Simulation summary

With MACE-MPA-0 (machine-learned potential), we obtain for SrPbRu2O6 in Amm2, #38 ((001) biaxial strain, ε = +1.6%) a volume per atom of 12.9 Å3/atom.
Calculations on Mg4SSe2Te in Amm2, #38 with DFT-LDA yield a volume per atom of 26.1 Å3/atom.